formula	symmetry	method	net magnetic moment [μB/atom]
Al2MoFe3	#156	GGA-PBEsol	0.78